Simulation summary

tetragonal SrY3In4 (space group #123), V(Sr)^0, vs. pure elements, 32 atoms/cell by PET-OMAD-S (machine-learned potential) => formation energy 1.53 eV
tetragonal PdZn3 (space group #139), (100)-oriented surface, 7.4 Å thick by optB88-vdW (remark: doubtful: it includes the strain energy of another functional's geometry) => surface energy 1.29 J/m2
monoclinic CaBiO2Cl (space group #11), (010)-oriented surface, 8.2 Å thick by DFT (LDA) => electron affinity 3.11 eV
orthorhombic Ba2Pb (space group #62), (001)-oriented surface, 10.6 Å thick by SG4 => work function 2.10 eV
cubic Co2ZnSi (space group #225), (110)-oriented surface, 7.9 Å thick by MACE-MPA-0 (machine-learned potential) => surface energy 1.47 J/m2
orthorhombic CdHgOSe (space group #29), (100)-oriented surface, 16.7 Å thick by r2SCAN+rVV10 => electron affinity 5.19 eV
tetragonal In3NSb2 (space group #119), Cd(In) (next to 4 Sb), 1 in every 15 substituted by DFT-PBEsol => substitution energy 0.18 eV
trigonal Fe2Co2PtNi (space group #164), (10-10)-oriented surface, 14.0 Å thick by DFT (LDA) => calculated band gap 0.00 eV
rock-salt BaO (space group #225), Si(O), 1 in every 27 substituted by hybrid DFT (HSE06) => net spin moment of the cell 2 μB, largest spin moment on one atom 0.463 μB
Ru2IrO6 (space group P-3m1), (10-10) surface, 11.9 Å film by DFT (r2SCAN) => mean distance to the nearest neighbour 2.015 Å, distance between the film's outermost nuclei 11.21 Å, shortest distance between two atoms 1.802 Å
hexagonal Mg14NbBi (space group #187), V(Mg)^0 (next to 1 Bi, 10 Mg and 1 Nb), vs. pure elements, 48 atoms/cell by DFT-PBEsol => formation energy 0.94 eV
tetragonal HgGaAlTe4 (space group #82), Ge(Al), 1 in every 5 substituted by r2SCAN+D3(BJ)-ATM => net spin moment of the cell 0.995 μB, largest spin moment on one atom 0.109 μB